## TlAg2CeBr6 (space group R3)
r2SCAN+U results
magnetic moment on the cerium atom: 1.01 μB

## MgOsF6 (space group R-3)
DFT (r2SCAN) results
magnetic moment on the osmium atom: 1.03 μB

## BaEuMgSb2 (space group Cmc21)
r2SCAN+rVV10 results
magnetic moment on the europium atom: 6.88 μB

## Cs2Cu2CrTe4 (space group C2/m)
r2SCAN+rVV10 results
magnetic moment on the chromium atom: 3.20 μB

## Ba4Pa3VO12 (space group Im-3m)
DFT (r2SCAN) results
magnetic moment on the protactinium atom: 0.27 μB
magnetic moment on the vanadium atom: 2.20 μB

## K2NpBr4Cl2 (space group C2/m)
r2SCAN+U results
magnetic moment on the neptunium atom: 2.90 μB

## Fe2Pt (space group I41/amd)
DFT (r2SCAN) results
magnetic moment on the platinum atom: 0.38 μB

## NaPuW2O8 (space group I-4)
r2SCAN+U results
magnetic moment on the plutonium atom: 4.48 μB

## Hf2CoRh (space group P4/mmm)
DFT (r2SCAN) results
magnetic moment on the hafnium atom: -0.05 μB
magnetic moment on the cobalt atom: 1.60 μB
magnetic moment on the rhodium atom: 0.22 μB

## Ca2LaMn4AmO12 (space group Pm)
r2SCAN+U results
magnetic moment on the americium atom: 5.32 μB

## Fe3Co2Pt4 (space group C2/m)
DFT (r2SCAN) results
magnetic moment on the cobalt atom: 2.06 μB

## NiRuIr2 (space group P4/mmm)
DFT (r2SCAN) results
magnetic moment on the nickel atom: 0.56 μB
magnetic moment on the ruthenium atom: -0.08 μB
magnetic moment on the iridium atom: 0.13 μB